Simulation summary

| Compound | Space group | Theory | Electron density of states mass [m_e] | Effective density of conduction states at 300 K [per cm³] | Distance to the next conduction band [eV] | Hole mass [m_e] | Hole density of states mass [m_e] | Effective density of valence states at 300 K [per cm³] |
|---|---|---|---|---|---|---|---|---|
| Na2Ba2BiSb | P-6m2 | r2SCAN+rVV10 | 0.88 | 2.1e+19 | 1.33 | 0.22 | 0.26 | 3.2e+18 |